Computed values

amorphous SiO2 with 4.1 F atoms/nm², C atom (bonded to 2 H, N and C; C-N 1.51 Å, C-C 1.52 Å) of intact adsorbed Hf(NEt2)4, coverage = 0.69/nm2 by PBEsol ΔSCF on r2SCAN+rVV10 geometries (remark: not checked against measurements; one small patch, and a learned potential made the glass; the surface is metastable, as it has a lower form) -> core-level C 1s binding-energy shift (relative to C bonded to 2 H, N and C in gaseous Hf(NEt2)4, a mean over 8 such atoms) 1.01 eV